Simulation summary

Task: estimate the r2SCAN+SOC result for Hg substituting for Zn in Mg5Zn (R32) (1 in 8) (remark: doubtful).
Answer: DOS near E$_{F}$ (about ±0.4 eV) 0.301 states/eV per atom

Task: estimate the r2SCAN+D3(BJ) result for the (11-20) surface of Li2HCl (R-3m) (5.0 Å film).
Answer: VBM depth below vacuum 5.3 eV

Task: estimate the r²SCAN result for ZnPdPtSc(100) surface (#119) (d$_{slab}$ = 6.1 Å).
Answer: DOS near E$_{F}$ (about ±0.2 eV) 0.605 states/eV per atom

Task: estimate the PBEsol result for AgMgF$_{4}$(001) surface (#14) (d$_{slab}$ = 10.8 Å).
Answer: work function φ 7.0 eV

Task: estimate the PBEsol result for Fe$_{3}$B$_{4}$(010) surface (#71) (d$_{slab}$ = 7.4 Å).
Answer: DOS near E$_{F}$ (about ±0.2 eV) 0.609 states/eV per atom, spin polarization around the Fermi energy -42.63 % and largest on-site spin moment 1.386 μ_B

Task: estimate the DSH result for As substituting for Te in K3NbSe2Te2 (Fmm2) (1 in 8).
Answer: calculated energy separation between the highest filled and lowest empty states 1.602 eV, total spin moment m$_{s}$ of the cell 1 μ_B and largest on-site spin moment 0.371 μ_B

Task: estimate the r²SCAN result for Y$_{3}$C (#71).
Answer: lattice parameter a 3.614 Å, cell length b 5.016 Å, unit cell dimension c 11.42 Å, theoretical density 4.472 g/cm^3, mean nearest-neighbour (NN) spacing 2.482 Å and minimum interatomic distance 2.473 Å

Q: What does r2SCAN+rVV10 give for Sc$_{2}$Fe$_{2}$CSn$_{2}$(010) surface (#12) (d$_{slab}$ = 8.4 Å)?
A: The calculated bandgap is 0.0 eV.

Q: What does HSE06 give for TiNi2Al (Fm-3m)?
A: The volume is 12 Å³/atom.

Q: What does PBEsol give for Ta$_{3}$Ge$_{2}$(100) surface (#127) (d$_{slab}$ = 13.6 Å)?
A: The work function φ is 4.5 eV.

Task: estimate the WC result for a lithium atom occupying a magnesium lattice site in GaMg$_{2}$ (#194) (sublattice concentration 1/36) (remark: doubtful: it includes the strain energy of another functional's geometry).
Answer: ΔE$_{sub}$ -0.2 eV

Task: estimate the HSEsol result for AuNiMn$_{4}$N$_{2}$(11$\bar{2}$0) surface (#187) (d$_{slab}$ = 5.6 Å).
Answer: DOS near E$_{F}$ (about ±0.2 eV) 0.250 states/eV per atom, spin polarization around the Fermi energy -16.28 % and largest on-site spin moment 3.629 μ_B

Task: estimate the HSE06 result for Ga$_{2}$InB$_{2}$Sb$_{5}$(11$\bar{2}$0) surface (#160) (d$_{slab}$ = 4.1 Å).
Answer: VBM depth below vacuum 5.4 eV

Task: estimate the r2SCAN+rVV10 result for a neutral fluorine interstitial defect in TiHfSr$_{2}$O$_{6}$ (#12) (periodic cell with 30 atoms).
Answer: total spin moment m$_{s}$ of the cell 1 μ_B and largest on-site spin moment 0.451 μ_B

Q: What does r²SCAN give for Cu$_{2}$GeSe$_{3}$ (#9)?
A: The Se–neighbour distance averaged over the 4 closest atoms is 2.411 Å.

Task: estimate the HISS result for the (010) surface of SnSiGe2 (Pmc21) (21.3 Å film, hydrogen-capped).
Answer: CBM depth below vacuum 3.6 eV